Simulation summary

monoclinic CNTi2V2 [Pm, #6] / r2SCAN+D3(BJ) / volume: 11 Å³ per atom
N2S3O [Cc], at 8 GPa / r2SCAN+D3(BJ) / volume: 14 Å³ per atom